Fe3Zn4 (space group I4/mmm); r2SCAN; states at the Fermi level per eV per atom of its element (Fe 3d): 0.43; states at the Fermi level per eV per atom of its element (Zn 3d): 0.007
Zr3TiFe8 (space group R3m); r2SCAN; states at the Fermi level per eV per atom of its element (Zr 4d): 0.57; states at the Fermi level per eV per atom of its element (Ti 3d): 0.62; states at the Fermi level per eV per atom of its element (Fe 3d): 0.43
Sc3Al5 (space group Pnma); r2SCAN; states at the Fermi level per eV per atom of its element (Sc 3d): 0.77; states at the Fermi level per eV per atom of its element (Al 3p): 0.26
GdCo5P3 (space group Pnma); r2SCAN; states at the Fermi level per eV per atom of its element (Gd 5d): 0.28; states at the Fermi level per eV per atom of its element (Gd 4f): 0.026; states at the Fermi level per eV per atom of its element (Co 3d): 0.50; states at the Fermi level per eV per atom of its element (P 3p): 0.13
Ta3Ni4Si4 (space group Immm); r2SCAN; states at the Fermi level per eV per atom of its element (Ta 5d): 1.26; states at the Fermi level per eV per atom of its element (Ni 3d): 0.76; states at the Fermi level per eV per atom of its element (Si 3p): 0.18
Ti3NiC (space group Cmcm); r2SCAN; states at the Fermi level per eV per atom of its element (Ti 3d): 0.78; states at the Fermi level per eV per atom of its element (Ni 3d): 0.49; states at the Fermi level per eV per atom of its element (C 2p): 0.063
TiNiRuRh (space group Pmmm); r2SCAN; states at the Fermi level per eV per atom of its element (Ti 3d): 0.59; states at the Fermi level per eV per atom of its element (Ni 3d): 0.56; states at the Fermi level per eV per atom of its element (Ru 4d): 1.25; states at the Fermi level per eV per atom of its element (Rh 4d): 0.62
Pd4Au3Ga (space group I4/mmm); r2SCAN; states at the Fermi level per eV per atom of its element (Pd 4d): 0.12; states at the Fermi level per eV per atom of its element (Au 5d): 0.062; states at the Fermi level per eV per atom of its element (Ga 4s): 0.072; states at the Fermi level per eV per atom of its element (Ga 4p): 0.19
Mn3Pd12Te (space group P4/mmm); r2SCAN; states at the Fermi level per eV per atom of its element (Mn 3d): 0.17; states at the Fermi level per eV per atom of its element (Pd 4d): 0.69; states at the Fermi level per eV per atom of its element (Te 5s): 0.028; states at the Fermi level per eV per atom of its element (Te 5p): 0.69
Cr2Te2ICl (space group Pmm2); r2SCAN+rVV10; states at the Fermi level per eV per atom of its element (Cr 3d): 0.31; states at the Fermi level per eV per atom of its element (Te 5s): 0.035; states at the Fermi level per eV per atom of its element (Te 5p): 0.12; states at the Fermi level per eV per atom of its element (I 5p): 0.064; states at the Fermi level per eV per atom of its element (Cl 3p): 0.038
CoAlOsO6 (space group P-31c); r2SCAN+U; states at the Fermi level per eV per atom of its element (Co 3d): 0.042; states at the Fermi level per eV per atom of its element (Al 3p): 0.004; states at the Fermi level per eV per atom of its element (Os 5d): 0.21; states at the Fermi level per eV per atom of its element (O 2p): 0.040
CaAg3Zn8 (space group P3m1); r2SCAN; states at the Fermi level per eV per atom of its element (Ca 3d): 0.38; states at the Fermi level per eV per atom of its element (Ag 4d): 0.038; states at the Fermi level per eV per atom of its element (Zn 3d): 0.006
Li2Ni12P7 (space group P-6); r2SCAN; states at the Fermi level per eV per atom of its element (Ni 3d): 0.60; states at the Fermi level per eV per atom of its element (P 3p): 0.41
Ca2La3Mg3 (space group Immm); r2SCAN; states at the Fermi level per eV per atom of its element (Ca 3d): 0.74; states at the Fermi level per eV per atom of its element (La 5d): 1.44; states at the Fermi level per eV per atom of its element (La 4f): 0.12
Fe2Ni8Si (space group C2/m); r2SCAN; states at the Fermi level per eV per atom of its element (Fe 3d): 0.63; states at the Fermi level per eV per atom of its element (Ni 3d): 0.64; states at the Fermi level per eV per atom of its element (Si 3p): 0.26
Co6Ge5 (space group C2/m); r2SCAN; states at the Fermi level per eV per atom of its element (Co 3d): 0.62; states at the Fermi level per eV per atom of its element (Ge 4s): 0.020; states at the Fermi level per eV per atom of its element (Ge 4p): 0.16
EuAl2 (space group Fd-3m); r2SCAN; states at the Fermi level per eV per atom of its element (Eu 5d): 0.60; states at the Fermi level per eV per atom of its element (Eu 4f): 0.83; states at the Fermi level per eV per atom of its element (Al 3p): 0.32
Sc2Fe2CP2 (space group C2/m); r2SCAN; states at the Fermi level per eV per atom of its element (Sc 3d): 0.57; states at the Fermi level per eV per atom of its element (Fe 3d): 0.79; states at the Fermi level per eV per atom of its element (C 2p): 0.12; states at the Fermi level per eV per atom of its element (P 3p): 0.15
Sc2Co3Si4 (space group Cmce); r2SCAN; states at the Fermi level per eV per atom of its element (Sc 3d): 0.47; states at the Fermi level per eV per atom of its element (Co 3d): 0.72; states at the Fermi level per eV per atom of its element (Si 3p): 0.21
MnGeSe3 (space group R-3); r2SCAN+rVV10; states at the Fermi level per eV per atom of its element (Mn 3d): 0.44; states at the Fermi level per eV per atom of its element (Ge 4s): 0.013; states at the Fermi level per eV per atom of its element (Ge 4p): 0.060; states at the Fermi level per eV per atom of its element (Se 4p): 0.48
Fe2ZnC (space group R3m); r2SCAN; states at the Fermi level per eV per atom of its element (Fe 3d): 0.44; states at the Fermi level per eV per atom of its element (Zn 3d): 0.006; states at the Fermi level per eV per atom of its element (C 2p): 0.081
Y4In3Te8 (space group C2/m); r2SCAN+rVV10; states at the Fermi level per eV per atom of its element (Y 4d): 0.67; states at the Fermi level per eV per atom of its element (In 5s): 0.65; states at the Fermi level per eV per atom of its element (In 5p): 0.14; states at the Fermi level per eV per atom of its element (Te 5s): 0.016; states at the Fermi level per eV per atom of its element (Te 5p): 0.20
SrYNi10 (space group Pmmm); r2SCAN; states at the Fermi level per eV per atom of its element (Sr 4d): 0.20; states at the Fermi level per eV per atom of its element (Y 4d): 0.24; states at the Fermi level per eV per atom of its element (Ni 3d): 0.75
Ni3Pt (space group Pnma); r2SCAN; states at the Fermi level per eV per atom of its element (Ni 3d): 0.72; states at the Fermi level per eV per atom of its element (Pt 5d): 0.41